Computed values

| crystal | symmetry | method | largest local d moment surviving at long times in the paramagnet [μ_B] | maximum instantaneous local moment of a d shell [μ_B] | quasiparticle mass enhancement |
|---|---|---|---|---|---|
| TiNb3Co7Ag | R3m | PBEsol+DMFT | 0.236 | 1.773 | 1.379 |